DFT results

The (010) surface of KAuSe (space group Cmcm, no. 63) (16.3 Å film) was studied in HSE06 hybrid DFT, where its computed band gap equals 2.79 eV.